We ran r2SCAN+rVV10 on the etch step (*O)2SiF2 + H2O(g) → (*O)SiF2(OH) + *OH (H2O breaking the Si-O back bond) on F-covered SiO₂(0001) (α-quartz, 9.7 F/nm²) (1.44 nm² cell) and found that its newly formed Si–O bond distance in the product state is 1.62 Å and its newly formed O–H bond distance in the product state is 0.98 Å.
We ran r2SCAN+rVV10 on the reaction O-H* + SiMe2(NMe2)2 → O-SiMe2(NMe2)* + HNMe2 (first ligand exchange) on hydroxylated α-Al₂O₃(0001) surface (15.3 bridging OH nm⁻²) (1.37 nm² cell) and found that its new Si-O bond length in the product is 1.64 Å.
When the etch step (*Si)(*SiH)2SiF + H2O(g) → (*Si)(*SiH)SiF(OH) + *SiH2 (H2O breaking the Si-Si chain bond) on Si(110) surface with each topmost Si atom bonded to one H atom (1.25 nm² cell) is calculated with r2SCAN+rVV10, the newly formed Si–O bond distance in the product state is 1.66 Å and the newly formed Si–H bond distance in the product state is 1.51 Å.
When the reaction O-H* + SiMe3(NMe2) → O-SiMe3* + HNMe2 (SiMe3(NMe2) = (dimethylamino)trimethylsilane) on hydroxylated rutile SnO2(110), with 4.7 terminal OH and 4.7 bridging OH per nm² (1.29 nm² cell) is calculated with r2SCAN+rVV10 (remark: sensitive to the slab's thickness), the newly formed Si-O bond length in the product is 1.70 Å.
We ran r2SCAN+rVV10 on the etch step (*Ge)2(*GeH)SiH + H2O(g) → (*Ge)(*GeH)SiH(OH) + *GeH (H2O breaking the Si-Ge back bond) on H-covered Si₀.₅Ge₀.₅(100) surface (2×1, 1 H on each dimer atom) (at the Si that starts bonded to H at 1.49, Ge at 2.38, Ge at 2.39 and Ge at 2.45 Å, whose 2.39 Å bond breaks, 1.22 nm² cell) (remark: one random arrangement of the alloy) and found that its newly formed Si–O bond distance in the product state is 1.66 Å and its newly formed Ge–H bond distance in the product state is 1.54 Å.
We ran r2SCAN+rVV10 on the reaction NH2* + CF3COOH → O2CCF3* + NH3 on NH₂/NH-terminated amorphous Si₃N₄ (4.3 NH₂/nm², 4.3 NH/nm²) (1.16 nm² cell) (remark: its edge-sharing tetrahedra may be unusually reactive; one patch of a glass that a learned potential made; the slab has a lower form) and found that its newly formed Si-O bond length in the product is 1.70 Å.
We ran r2SCAN+rVV10 on the reaction O-H* + Si(nPr)(OMe)3 → O-Si(nPr)(OMe)2* + MeOH (Si(nPr)(OMe)3 = trimethoxy(propyl)silane) on Mo native oxide, modeled as a-MoO₃ with 4.1 OH/nm² (1.46 nm² cell) (remark: one patch of a glass that a learned potential made) and found that its newly formed Si-O bond length in the product is 1.69 Å.